compound & space group & functional & real part of the relative permittivity at 633 nm & absorptive part ε_2 of the complex permittivity for 633 nm light \\
\hline
triclinic Br1 Hg4 In1 & P-1 & r2SCAN & 6.4 & 23 \\
triclinic Al11 Mn4 & P-1 & r2SCAN & 10 & 25 \\
hexagonal Al2 Hf1 Ni4 Ti1 & P-6m2 & r2SCAN & 9.5 & 21 \\
orthorhombic Ba3 Mg3 Zn8 & Immm & r2SCAN & -14 & 18 \\
SrIrPdGaSn & P4/nmm & r2SCAN & -5.3 & 16 \\
cubic In1 Ni1 Pd1 Ti1 & F-43m & r2SCAN & 5.0 & 21 \\
tetragonal Mn2 Ti1 W1 & P4/mmm & r2SCAN & 21 & 48 \\
tetragonal Ca2 Ge3 Pt4 Ta1 & P-4m2 & r2SCAN & 3.7 & 16 \\
orthorhombic Ca2 Cu1 Ge3 & Fmmm & r2SCAN & 16 & 17 \\
orthorhombic Pr1 Rh1 Si2 & Cmcm & r2SCAN & 2.5 & 13 \\
tetragonal In4 Pt1 Sc5 & P4/mmm & r2SCAN & 2.8 & 15 \\
tetragonal Cu2 Pt5 Ta1 & I4/mmm & r2SCAN & 4.6 & 31 \\
orthorhombic B7 Re1 Y3 & Cmcm & r2SCAN & 8.5 & 13 \\
tetragonal Ca1 Cu2 La2 & P4/mbm & r2SCAN & -8.2 & 11 \\
orthorhombic ordered ZrGa0.75Al0.25 & Pmm2 & r2SCAN & 1.9 & 12 \\
tetragonal Fe1 Nb1 Ni2 & I4/mmm & r2SCAN & 11 & 28 \\